DFT results

DFT-r2SCAN gives La6Ru2Pd in C2/m a states at the Fermi level of 0.96 per eV per atom.

DFT-r2SCAN gives monoclinic Mg<sub>8</sub>RhZn<sub>2</sub> in C2/m, no. 12 a permittivity at 633 nm (ε1) of -16 and a permittivity at 633 nm (ε2) of 23.

DFT-r2SCAN gives tetragonal PdPt<sub>9</sub>Zn<sub>2</sub> in P4/mmm, no. 123 an interband ε2 (0.5 eV) of 150, an interband ε2 (0.75 eV) of 101, an interband ε2 (1 eV) of 71, an interband ε2 (1.25 eV) of 47, an interband ε2 (1.5 eV) of 34 and an interband ε2 (2 eV) of 22.

r²SCAN shifted to the HSE06 gap predicts that tetragonal B<sub>24</sub>CMg<sub>2</sub> in P-4n2, no. 118 has a refractive index at long wavelengths of 2.76, an electronic permittivity of 7.64, a refractive index at 589 nm of 2.88, a birefringence at long wavelengths of 0.037, a birefringence at 589 nm of 0.041 and a Abbe number of 21.

DFT-r2SCAN gives orthorhombic GeSe<sub>8</sub>V<sub>4</sub> in Imm2, no. 44 a states at the Fermi level of 0.39 per eV per atom.

r²SCAN+rVV10 predicts that monoclinic BiS<sub>2</sub>Sc in C2/c, no. 15 has an electrons per atom (filled shells, Bi 6s) of 1.9, a band centre from the Fermi level (filled shells, Bi 6s) of -10.90 eV, an electrons per atom (filled shells, Bi 6p) of 2.7, a band centre from the Fermi level (filled shells, Bi 6p) of -2.94 eV, an electrons per atom (filled shells, Sc 3d) of 1.6 and an electrons per atom (filled shells, S 3p) of 4.8.

DFT-r2SCAN gives tetragonal MgPd<sub>5</sub>S in P4/mmm, no. 123 a plasma frequency of 3.22 eV, a rms Fermi velocity of 4.07 ×10⁵ m/s, a resistivity times mean free path of 22.2 ×10⁻¹⁶ Ω m², a lowest plasma frequency of 2.97 eV, a highest plasma frequency of 3.67 eV and a resistivity times mean free path along best axis of 21.0 ×10⁻¹⁶ Ω m².

r²SCAN shifted to the HSE06 gap + SOC gives ZnIn2Te4 in P-42m a refractive index at 589 nm (across c) of 3.38 and a refractive index at 589 nm (along c) of 3.56.

DFT-r2SCAN predicts that ScNi2Ga in P63/mmc has a states at the Fermi level of 0.71 per eV per atom.

DFT-r2SCAN gives orthorhombic Co<sub>4</sub>FePt<sub>3</sub> in Immm, no. 71 a log moment slope with log volume of 0.35 and a hydrostatic bulk modulus of 222 GPa.

DFT-r2SCAN predicts that tetragonal AgAuSc<sub>2</sub> in P4/mmm, no. 123 has a resistivity times mean free path along worst axis of 10.3 ×10⁻¹⁶ Ω m².

DFT-r2SCAN gives tetragonal AlCoPt<sub>2</sub> in I4/mmm, no. 139 a states at the Fermi level of 0.25 per eV per atom.